Mg$_6$Pd$_{16}$Si$_7$ (No. 225) by r2SCAN → DOS(E$_F$) 0.43 per eV per atom
chromium diboride (No. 194) by r2SCAN → DOS(E$_F$) 0.29 per eV per atom
Ti$_3$RhC (No. 63) by r2SCAN → DOS(E$_F$) 1.01 per eV per atom
Ca$_2$Pd$_3$PtGa$_4$ (No. 115) by r2SCAN → DOS(E$_F$) 0.50 per eV per atom
TiNb2Pt (P42/mmc) by r2SCAN → DOS(E$_F$) 0.62 per eV per atom
Sr$_2$BiAs$_2$ (No. 127) by r²SCAN+rVV10 → DOS(E$_F$) 0.54 per eV per atom
SnBF4 (P21/c) by r2SCAN → DOS(E$_F$) 0.010 per eV per atom
LiY4ZnAl2 (R-3m) by r2SCAN → DOS(E$_F$) 0.74 per eV per atom
BaSrNiZn (No. 160) by r²SCAN+rVV10 → DOS(E$_F$) 0.54 per eV per atom
Nb$_6$C$_5$O (No. 12) by r2SCAN → DOS(E$_F$) 0.43 per eV per atom
V2WRu (P4/mmm) by r2SCAN → DOS(E$_F$) 0.47 per eV per atom
Ca$_3$AuSi$_3$ (No. 12) by r2SCAN → DOS(E$_F$) 0.22 per eV per atom